Simulation summary

At the HISS level, As-for-Ga substitution near the interface of Al2O3 with As-terminated In0.5Ga0.5As(001) (5.4 Å into the In0.5Ga0.5As from interface 2, the lower As-terminated (001) face of In0.5Ga0.5As against Al2O3, at a site bonded to 4 As) (remark: one site in one model; the same calculation in HSE06 missed its lab check) shows a transition level above valence band of In0.5Ga0.5As (+2/+1) of 0.17 eV and a transition level above valence band of In0.5Ga0.5As (+1/0) of 0.45 eV.